Computed values

1. orthorhombic Si4CGe3 (No. 38), neutral interstitial germanium (Ge_{i}), supercell of 32 atoms: GGA-PBE DOS within ~0.4 eV of E_F 0.123 states/eV per atom
2. B1 lanthanum arsenide, substitutional zirconium impurity at the lanthanum site (Zr_{La}), 1 out of 27: GGA-PBEsol DOS within ~0.4 eV of E_F 0.160 states/eV per atom